DFT results

Compound; Space group; Theory; Result
rubidium tantalum nitride RbTaN2; I-42d; r²SCAN; atomic volume 19.6 Å^3/atom
silver nickel fluoride AgNiF5; C2/c; r²SCAN+U; VB1–VB2 splitting in the spin channel of the VBM 0.00 eV
ZrLa2N2Te2; I4/mmm; r²SCAN; "electric field gradient Vzz at La 7.54 ×10²¹ V/m²; EFG asymmetry (La) 0.00; magnitude of the La quadrupole coupling constant 37.6 MHz; highest pure quadrupole resonance frequency of lanthanum 8.05 MHz; electric field gradient Vzz at Zr 27.0 ×10²¹ V/m²; EFG asymmetry (Zr) 0.00"
lanthanum copper antimonide La2CuSb4; P-4m2; r²SCAN+rVV10; "volume-normalized absorption cross section of a small nanosphere in water (400–700 nm) 17 μm²/μm³; volume-normalized absorption cross section of a small nanosphere in water (700–1350 nm) 7.2 μm²/μm³"
CoPO4; Pna21; r²SCAN+U; "mh* along c 7.3 m_e; mh* (∥ a) 10 m_e; mh* along b 12 m_e"
Sc-Bi compound Sc3Bi; I4/mmm; r²SCAN; site-resolved magnetic moment (Bi) -0.03 μB
manganese cobalt germanide Mn2Co3Ge; Cmmm; r²SCAN; net magnetic moment μ 1.56 μB per atom
Pt4Cu3Ga; I4/mmm; r²SCAN; compression modulus 213 GPa
NiRhCuSn; F-43m; r²SCAN; "reflectivity for light of wavelength 450 nm 45 %; reflectivity for light of wavelength 550 nm 50 %; reflectivity for light of wavelength 633 nm 48 %; reflectivity for light of wavelength 650 nm 49 %"
Ta-Ir-Ga compound Ta3Ir4Ga; Pmmm; r²SCAN; ρ × λ (worst axis) 33.9 ×10⁻¹⁶ Ω m²
C8H19NO8; P-1; r²SCAN+rVV10 shifted to the HSE06 gap; "refractive index extrapolated to infinite wavelength 1.57; ε_inf 2.46; n(589 nm) 1.58; birefringence in the long-wavelength limit 0.029; birefringence Δn at 589 nm 0.030; Abbe number 71"
Ca-Ga-Al compound CaGaAl; Pnma; r²SCAN; "mean Bader charge on calcium atoms 1.32 e; mean Bader charge on gallium atoms -1.87 e; mean Bader charge on aluminum atoms 0.55 e"
La4Bi2AsN2; C2/m; r²SCAN+rVV10; ΔHf -1.38 eV/atom
MgMn2Fe2(PO4)4; Pm; HSE; computed smallest direct band-gap energy Eg,dir 0.21 eV
YRuGe; Pnma; r²SCAN; avg. Im ε_inter for λ from 800 to 2500 nm 27
Zr-Rh-Pt-Zn compound ZrRhPtZn; I-4m2; r²SCAN; "volume-normalized absorption cross section of a small nanosphere in water (400–700 nm) 13 μm²/μm³; volume-normalized absorption cross section of a small nanosphere in water (700–1350 nm) 4.4 μm²/μm³"
C8H6FNO; P21; r²SCAN+rVV10 shifted to the HSE06 gap; "photon energy hν at the 1 per micron onset of direct absorption 4.34 eV; computed onset–gap separation (E_onset − E_gap) 0.29 eV; photon energy hν at the 10 per micron onset of direct absorption 4.58 eV; linear absorption coefficient (direct transitions, 589 nm) 0.00 per μm; ideal solar conversion efficiency of a 0.5 micron thick PV cell without phonon-assisted absorption 0.0 %"
Sc4Ru3Sn; R-3m; r²SCAN; "imaginary part of the interband dielectric function at 0.5 eV 55; imaginary part of the interband dielectric function at 0.75 eV 43; imaginary part of the interband dielectric function at 1 eV 43; imaginary part of the interband dielectric function at 1.25 eV 28; imaginary part of the interband dielectric function at 1.5 eV 23; imaginary part of the interband dielectric function at 2 eV 13"
lutetium ruthenium silicide LuRu2Si2; I4/mmm; r²SCAN; "reflectivity for light of wavelength 450 nm 40 %; reflectivity for light of wavelength 550 nm 46 %; reflectivity for light of wavelength 633 nm 46 %; reflectivity for light of wavelength 650 nm 46 %"
cesium lanthanum plutonium oxide Cs3La3PuO8; R-3m; r²SCAN; electron effective mass 8.90 m_e
Al2PbSi2O8 feldspar; -; r²SCAN; "mean Bader charge on lead atoms 1.53 e; mean Bader charge on aluminum atoms 2.58 e; mean Bader charge on silicon atoms 3.33 e; mean Bader charge on oxygen atoms -1.67 e"
molybdenum zinc nitride Mo3Zn2N; P4132; r²SCAN; "free-carrier plasma energy without interband screening 2.25 eV; total solar absorptance of an opaque surface 40 %; fraction of daylight transmitted by a 10-nm-thick film 21 %; avg. Im ε_inter for λ from 800 to 2500 nm 60"
Ta-Nb-Rh compound TaNb2Rh3; P4/mmm; r²SCAN; "plasma frequency 6.91 eV; rms band velocity at the Fermi level 6.19 ×10⁵ m/s; bulk resistivity × electron mean free path 6.74 ×10⁻¹⁶ Ω m²; minimum plasma frequency 6.57 eV; maximum Drude plasma frequency 7.08 eV; ρ × λ (best axis) 6.19 ×10⁻¹⁶ Ω m²"
lanthanum aluminum germanide La2AlGe2; C2/c; r²SCAN; atomic volume 24.6 Å^3/atom